Simulation summary

According to WC, an As_Te center (site 1 of 2) in InSbTe2 in R3m (site fraction 1/14) (remark: doubtful: it includes the strain energy of another functional's geometry) has a substitution energy of 0.2 eV.

According to OFR2, Ba4AgGe (barium silver germanide) in C2/c has a density of states within about 0.4 eV of the Fermi level of 0.952 states/eV per atom.

At the DFT (r2SCAN) level, intermetallic NiCu3Al in R3m shows a net magnetic moment of 0.1 μB/atom.

At the hybrid DFT (HSE06) level, HgZn3S3Te in Amm2 shows a hole mass (harmonic mean over directions) of 0.312 m_e.

At the MACE-MPA-0 (machine-learned potential) level, a Ga_Cd center in CdK2AsH in P2_1/m (site fraction 1/8) shows a substitution energy of 0.1 eV.

At the vdW-DF-cx level, a (010) film of Hf3Pd2NiGaAl2 (about 12 Å thick ({10-10} on the underlying hexagonal axes)) shows a theoretical band gap of 0.0 eV.

At the DFT (PBEsol) level, Ge substituting for Si (4-fold site) in Sr2Cu4ZnSi3 in C222 (1 in 9) shows a substitution energy of -0.1 eV.

According to DFT (PBEsol), Ti2B (titanium boride) in C2/m has a formation energy of -0.6 eV/atom.

According to DFT (r2SCAN), an In_Fe center in FeRb2Se2O6 in R-3m (site fraction 1/4) has a lattice constant a of 5.645 Å, a lattice constant c of 19.48 Å, a mean distance from the doped site to its 6 nearest neighbours of 2.196 Å and a change in volume per atom of 1.639 %.

According to DFT (r2SCAN), intermetallic CaZr4Zn5 (110) in P4/mmm (thickness t = 9.5 Å) has a work function of 3.9 eV.

According to HISS, the (110) surface of Ti4Ru5Sn in P4/mmm (4.3 Å film) (remark: doubtful: it includes the strain energy of another functional's geometry) has a surface energy of 2.7 J/m2.

According to DFT (PBEsol), the (100) facet of RaI4 (radium iodide) in P-1 (thickness t = 11.6 Å) has a theoretical smallest direct gap of 1.743 eV.

According to DFT (PBEsol), Cu8GaSi2 (copper gallium silicide) in Immm has a formation energy of -0.1 eV/atom.

At the rSCAN level, a H_O center (site 2 of 3) in BaSrAl4O8 (barium strontium aluminum oxide) in Imm2 (doped with 12.5% hydrogen) shows a theoretical widest gap near the Fermi level of 3.988 eV and a theoretical gap between filled and empty levels of 0.000 eV.

According to r2SCAN+D3(BJ)-ATM+SOC, intermetallic W3Mo5 in Pmm2 has a density of states within about 0.4 eV of the Fermi level of 0.522 states/eV per atom.

At the hybrid DFT (HSE06) level, D1a Ni4W (101) (thickness t = 9.0 Å) (remark: doubtful: it includes the strain energy of another functional's geometry) shows a surface energy of 3.0 J/m2.